| Formula | System | Functional | out-of-plane kinetic energy of the magnesium atom at 37.94 fs [eV] | out-of-plane kinetic energy of the magnesium atom at 45.22 fs [eV] | out-of-plane kinetic energy of the magnesium atom at 55.34 fs [eV] | out-of-plane kinetic energy of the magnesium atom at 66.87 fs [eV] | out-of-plane kinetic energy of the magnesium atom at 77.29 fs [eV] |
|---|---|---|---|---|---|---|---|
| fluorinated MgO(111), with 13.1 bridging F per nm² | recoil ejection of Mg from the surface, kick along the outward normal to Mg, 3 Mg-O and 3 Mg-F bonds to the surface, 0.96 Å below the highest atom, 0.91 nm² cell at 0 K, one trajectory at 16.58 eV recoil | r2SCAN molecular dynamics | 5.41 | 4.07 | 3.06 | 2.45 | 2.23 |